Simulation summary

Compound & Space group & Case & Functional & Remark & Result \\
\hline
intermetallic CaMg3Zn(010) surface & P21/m & 8.5 Å thin film & r²SCAN & - & mean nearest-neighbour distance 2.817 Å; slab thickness between the outermost nuclei 6.343 Å; closest atom–atom distance 2.721 Å \\
intermetallic Ba2SrAu6(10-10) surface & P6/mmm & 14.3 Å thin film & GGA-PBEsol & - & surface formation energy 0.8 J/m^2 \\
V3CoNi2Si3 (vanadium cobalt nickel silicide) & P3m1 & - & SOGGA & doubtful: it includes the strain energy of another functional's geometry & heat of formation -0.1 eV atom⁻¹ \\
intermetallic Mn2FeNi(100) surface & I-4m2 & 7.0 Å thin film & GGA-PBEsol & doubtful & workfunction 4.5 eV \\
intermetallic TaRu3Al2(110) surface & P4/mmm & 8.7 Å thin film & HISS+SOC & - & computed bandgap 0.0 eV \\
NbPd & C2/m & (100) surface, 4.5 Å film & GGA-PBEsol & - & surface formation energy 2.0 J/m^2 \\
CdCoOS & - & slab cut parallel to the (100) plane, slab thickness of about 11 Å, indexed in the ordered cell, Cd atoms nearest the surface replaced with Ca & BEEF-vdW & doubtful: the cells may differ in a second way, such as a distortion that only some of them made, so their differences needn't come from the stated change & electronic density of states near the Fermi level (within about 0.2 eV) 0.322 states/eV per atom; spin polarization near the Fermi level -91.32 %; highest spin moment of any atom 2.289 μ_B \\
W3MoSe3Te5 & P3m1 & platinum-on-tungsten substitution (next to 6 Se), 1 in every 9 substituted & optB88-vdW & doubtful: it includes the strain energy of another functional's geometry & ΔE_sub 2.3 eV \\
Mg2GeO4(010) surface & Pbam & 18.0 Å thin film & GGA-PBEsol & - & surface formation energy 1.4 J/m^2 \\
intermetallic CuCo2Sn2 & Pmma & - & PET-OMat-S (machine-learned potential) & - & bulk modulus 129 GPa \\
CsTe2O6 & Fd-3m & neutral Te vacancy, 36-atom cell, from the pure elements & MACE-MPA-0 (machine-learned potential) & - & formation enthalpy 7.9 eV \\
SrCu3Si2 (strontium copper silicide) & P63/mmc & (10-10) slab, 3.5 Å thin film & optPBE-vdW & - & electronic density of states near the Fermi level (within about 0.2 eV) 0.248 states/eV per atom \\